HfO2(001) (monoclinic, clean surface), surface Hf atom (bonded to 6 O; 0.8 Å below the adsorbate-free surface's top heavy atom) beside intact adsorbed SiH4, coverage 0.95 per nm²; r²SCAN ΔSCF on r²SCAN+rVV10 geometries (remark: its lab check passed, but had no case like this; the surface is metastable, as it has a lower form; its calibration, in a metal, may not carry over; at best metastable, as a reacted form is lower; a bond of the surface opens; less sure for a transition metal in a compound); core-level Hf 4f7/2 binding energy (from the vacuum level of the adsorbate-free surface, calibrated to one measured line): 22.23 eV